First-principles data

Formula, Space group, Case, Functional, Remark, Result
Ta3N5 (tantalum(V) nitride), "Cmcm, orthorhombic", "phosphorus at the tantalum position, 8f position, CN = 6 (N), average neighbour distance 2.09 Å", hybrid DFT (HSE06), this charge state isn't settled, "distance from the P atom to its nearest neighbour, N (charge +4) 1.61 Å; displacement of the P atom from the lattice site (charge +4) 0.73 Å; distance from the P atom to its nearest neighbour, N (charge +3) 1.61 Å; displacement of the P atom from the lattice site (charge +3) 0.62 Å; distance from the P atom to its nearest neighbour, N (charge 0) 1.65 Å; displacement of the P atom from the lattice site (charge 0) 0.29 Å"
BN, F-43m, P on B's site, hybrid DFT (HSE06), -, "distance from the P atom to its nearest neighbour, N (charge +2) 1.63 Å; displacement of the P atom from the lattice site (charge +2) 0.00 Å; distance from the P atom to its nearest neighbour, N (charge +1) 1.66 Å; displacement of the P atom from the lattice site (charge +1) 0.20 Å; distance from the P atom to its nearest neighbour, N (charge 0) 1.66 Å; displacement of the P atom from the lattice site (charge 0) 0.31 Å"
Si2CN4 (silicon carbodiimide nitride), "Aea2, orthorhombic", phosphorus at the silicon position, DD-RSH-CAM, -, "distance from the P atom to its nearest neighbour, N (charge +1) 1.60 Å; displacement of the P atom from the lattice site (charge +1) 0.03 Å; distance from the P atom to its nearest neighbour, N (charge -1) 1.72 Å; displacement of the P atom from the lattice site (charge -1) 0.46 Å"
ordered Ga0.125Al0.875N, "Cm, monoclinic", "phosphorus at the gallium position, atomically ordered alloy", DFT (r2SCAN), -, "distance from the P atom to its nearest neighbour, N (charge 0) 1.77 Å; displacement of the P atom from the lattice site (charge 0) 0.09 Å"
Al3YN4, "Cm, monoclinic", "phosphorus at the yttrium position, atomically ordered alloy", hybrid DFT (HSE06), -, "distance from the P atom to its nearest neighbour, N (charge +2) 1.66 Å; displacement of the P atom from the lattice site (charge +2) 0.04 Å; distance from the P atom to its nearest neighbour, N (charge 0) 1.67 Å; displacement of the P atom from the lattice site (charge 0) 1.02 Å"
Al7BN8, Cm, "interstitial P, an ordered alloy", DD-RSH-CAM, -, "distance from the P atom to its nearest neighbour, N (charge +3) 1.66 Å; distance from the P atom to its nearest neighbour, N (charge +1) 1.76 Å; distance from the P atom to its nearest neighbour, B (charge 0) 1.82 Å; distance from the P atom to its nearest neighbour, B (charge -1) 1.84 Å; distance from the P atom to its nearest neighbour, B (charge -3) 1.95 Å"
ordered Sc0.125Al0.875N, "Cm, monoclinic", "phosphorus at the aluminum position, ordered alloy, Wyckoff position 2a, coordinated by 4 N at an average distance of 1.91 Å", hybrid DFT (HSE06), -, "distance from the P atom to its nearest neighbour, N (charge -2) 1.75 Å; displacement of the P atom from the lattice site (charge -2) 0.75 Å; distance from the P atom to its nearest neighbour, N (charge -4) 1.88 Å; displacement of the P atom from the lattice site (charge -4) 0.87 Å"
InN (indium nitride), -, phosphorus at an interstitial site, DD-RSH-CAM, the guest may have taken a host atom's site, "distance from the P atom to its nearest neighbour, N (charge +5) 1.68 Å"
AlN (aluminum nitride), -, phosphorus at the nitrogen position, DD-RSH-CAM, this charge state isn't settled, "distance from the P atom to its nearest neighbour, N (charge +6) 1.70 Å; displacement of the P atom from the lattice site (charge +6) 1.64 Å; distance from the P atom to its nearest neighbour, N (charge +2) 1.89 Å; displacement of the P atom from the lattice site (charge +2) 0.45 Å; distance from the P atom to its nearest neighbour, Al (charge +1) 2.21 Å; displacement of the P atom from the lattice site (charge +1) 0.01 Å"
GaN (gallium nitride), -, phosphorus at the gallium position, hybrid DFT (HSE06), -, "distance from the P atom to its nearest neighbour, N (charge +2) 1.70 Å; displacement of the P atom from the lattice site (charge +2) 0.01 Å"
sinoite (disilicon dinitride oxide), -, phosphorus at the oxygen position, DFT (r2SCAN), -, "distance from the P atom to its nearest neighbour, N (charge +3) 1.94 Å; displacement of the P atom from the lattice site (charge +3) 2.05 Å; distance from the P atom to its nearest neighbour, N (charge +2) 1.97 Å; displacement of the P atom from the lattice site (charge +2) 1.27 Å; distance from the P atom to its nearest neighbour, Si (charge +1) 2.10 Å; displacement of the P atom from the lattice site (charge +1) 1.11 Å"